Computed values

* Ga-site Cu with added H close to the a-SiO2/a-InGaZnO4 interface, 2.8 Å into the amorphous InGaZnO4 from interface 1: hybrid DFT (HSE06) (remark: one site in one model; the glass itself may hold the carrier; involves a charge at which the stack's own anions bond to each other; a broken-symmetry spin state; not checked against measurements) transition level above valence band of amorphous InGaZnO4 (+3/+2) 0.22 eV
* a-InGaZnO (In:Ga:Zn = 4:1:1), O atom (bonded to 2 In and 2 Zn; 3.68 Å from the defect) at an O vacancy with one H 3.6 Å away (charge -1; as H on metal; the missing O was bonded to 2 In, 1 Ga and 1 Zn; the metals nearest to the vacant site are Zn at 1.8 Å, In at 1.8 Å, Zn at 2.5 Å, In at 2.7 Å and In at 3.5 Å): HSE06 on r2SCAN geometries (remark: such values missed their lab check; a learned potential made the glass; it may ionize in a larger cell; metals trap two of the electrons, and in HSE06 such forms are almost never as stable as charge +1) quadrupole coupling C_Q of ¹⁷O 2.01 MHz
* surface-bound SiFCH3 on silicon-terminated Mo5Si3(110): rev-vdW-DF2 net Bader charge on the adsorbate -0.07 e, work function change on adsorption (one adsorbate per 1.01 nm²) 0.03 eV, highest harmonic wavenumber of the adsorbate 3017 cm-1
* ordered GeSe0.75S0.25 (P-1, no. 2), Co atom occupying a Ge lattice site (CoGe), an ordered alloy, on the 2i site with 1 S + 2 Se neighbours at a mean 2.53 Å: r2SCAN+rVV10 unpaired electrons (charge 0) 3, unpaired electrons (charge -1) 2, local moment on the Co atom (charge 0, in its PAW sphere) 2.37 μB, local moment on the Co atom (charge -1, in its PAW sphere) 1.83 μB
* monoclinic ZrO2 (P21/c), Si on Zr's site next to Si on Zr's site, charge -1, spin 1/2, about C1 symmetry, nucleus: Zr with 7 O at 2.03 to 2.31 Å, 5.79 Å from the atom with the most spin: r2SCAN on HSE06 geometries (remark: not checked against measurements; this charge is never the stable one) quadrupole coupling eQVzz/h of ⁹¹Zr -26.2 MHz
* Si-N hydrolysis at SiF2-NH in the silicon nitride model ring SiF2NH(SiH2NH) (aq), 3 further explicit waters, in pure water, associative path: LC-ωPBE-D3(BJ)/SMD//B3LYP-D4 (remark: this method missed its lab check) Gibbs energy of the product complex relative to the separated reactants (25 °C) -120.8 kJ/mol
* a-SiO2 (1.4 free OH nm⁻²), etch step (*O)2SiF2 + HF(g) → (*O)SiF3 + *OH (HF breaking the Si-O back bond, with a neighbouring group of the surface as the proton's relay; once the site has reacted with 1 HF), at the Si that starts bonded to F at 1.58, F at 1.58, O at 1.59 and O at 1.60 Å, whose 1.60 Å bond breaks, 1.45 nm² cell: r2SCAN+rVV10 (remark: one patch of a glass that a learned potential made; one site of one small amorphous model; other bonds change too; the surface is metastable, as it has a lower form) zero-point correction to the reaction energy (from the separated reactants to the product) 0.08 eV
* the reaction Ir(MeCp)(chd)* → Ir(cyclo[CH2CHCHCHCHCH])(MeCp)* + H* on Ir(211) precovered with 1.6 (MeCp) per nm², 1.82 nm² cell, chd: 1,3-cyclohexadiene: r2SCAN+rVV10//rev-vdW-DF2 (remark: the same calculation in rev-vdW-DF2 missed its lab check on clean surfaces' barriers; an adsorbate's ring lies on the surface, and has nearly left its metal) activation barrier from the adsorbed reactant 0.81 eV
* the reaction AlH3(N(CH3)3)* → AlH3* + N(CH3)3* on Ru(0001) precovered with 1.3 hfac per nm², 1.59 nm² cell, hfac: hexafluoroacetylacetonate: r2SCAN+rVV10//rev-vdW-DF2 (remark: the same calculation in rev-vdW-DF2 missed its lab check on clean surfaces' barriers) energy of the transition state relative to the gas-phase reactant -3.14 eV
* a-InGaZnO (In:Ga:Zn = 1:1:2), In atom (neighbours O at 2.07, 2.11, 2.19 and 2.26 Å; H at 1.80 and 2.44 Å; nearest metal Zn at 3.07 Å; 1.8 Å from the defect) at an O vacancy holding two H (charge 0; as two H on metals; the missing O was bonded to 1 In, 1 Ga and 2 Zn; nearest metals In at 2.1 Å, Zn at 2.1 Å, Zn at 2.1 Å, Ga at 2.5 Å and Zn at 3.4 Å): DFT (r2SCAN) (remark: not checked against measurements; a learned potential made the glass; with the core hole its sign may differ) initial-state In 1s binding-energy shift (relative to its element's mean in the defect-free film) 0.35 eV, initial-state In 1s binding-energy shift (relative to the same atom without the defect) 0.06 eV
* solid Cr(C8H12BN)(CO)3 (C8H12BN has SMILES C1=CB2CCCCN2C=C1), molecular crystal, space group P21/c, 4 formula units per primitive cell: PBE0-D4//rev-vdW-DF2 (remark: the same calculation in rev-vdW-DF2 missed its lab check on differences between like compounds) static sublimation energy (no vibrations) 107.5 kJ/mol, sublimation enthalpy at 298 K 101.8 kJ/mol, D4 dispersion part of the static sublimation energy 100.7 kJ/mol
* amorphous In-Ga oxide (In:Ga = 3:1), In atom (bonded to 6 O; 3.77 Å from the defect) at an O vacancy with one H 2.3 Å away (charge -1; as H on metal; the missing O was bonded to 3 In; the metals nearest to the vacant site are In at 1.3 Å, In at 2.0 Å, In at 2.5 Å, In at 3.7 Å and In at 3.8 Å): DFT (r2SCAN) (remark: not checked against measurements; a learned potential made the glass; the structure isn't a minimum in HSE06; it may ionize in a larger cell; metals trap two of the electrons, and in HSE06 such forms are almost never as stable as charge +1; without the cell's charged background, about 0.2 eV higher per unit of positive charge; with the core hole its sign may differ) initial-state In 1s binding-energy shift (relative to its element's mean in the defect-free film) 0.04 eV, initial-state In 1s binding-energy shift (relative to the same atom without the defect) 0.17 eV
* ZrN (zirconium mononitride) (Fm-3m, no. 225), in shear on (110) along [001], other stresses relaxed: RPBE true shear stress (at 21% shear strain) 27.4 GPa, true shear stress (at 24.5% shear strain) 32.3 GPa, true shear stress (at 28% shear strain) 36.9 GPa, true shear stress (at 31.5% shear strain) 41.1 GPa
* amorphous indium gallium oxide with an atomic In:Ga ratio of 1:5, Ga atom (bonded to 5 O; 2.71 Å from the defect) at interstitial H (charge -1; as a hydroxyl; nearest metals Ga at 2.6 Å, Ga at 2.6 Å, Ga at 2.7 Å, Ga at 2.8 Å and Ga at 3.0 Å): DFT (r2SCAN) (remark: such values missed their lab check; a learned potential made the glass; metals trap two of the electrons, and in HSE06 such forms are almost never as stable as charge +1; includes a lasting rearrangement of the glass) quadrupole coupling C_Q of ⁷¹Ga -15.4 MHz, field-gradient asymmetry η 0.56
* a Se vacancy with added F near the interface of amorphous Al2O3 on monolayer WSe2, 1.6 Å into the monolayer WSe2 from interface 1: r2SCAN+rVV10 (remark: one site in one model; not checked against measurements) binding energy (positive if bound) relative to interstitial F 0.1 Å into the amorphous Al2O3 (Fermi level at the CBM of monolayer WSe2) 0.68 eV
* a-InGaZnO (In:Ga:Zn = 2:1:1), O atom (neighbours In at 2.07 Å (which has 7 O), In at 2.11 Å (5 O), In at 2.11 Å (5 O); 2.39 Å from the defect) at an O vacancy holding one H (charge -1; as H on metal; the missing O was bonded to 1 In, 2 Ga and 1 Zn; nearest metals Ga at 1.6 Å, Ga at 1.6 Å, Zn at 2.1 Å, In at 2.1 Å and In at 3.7 Å): LAK on r2SCAN geometries (remark: such values missed their lab check; a learned potential made the glass; it may ionize in a larger cell; metals trap two of the electrons, and in HSE06 such forms are almost never as stable as charge +1) quadrupole coupling C_Q of ¹⁷O 5.07 MHz, field-gradient asymmetry η 0.30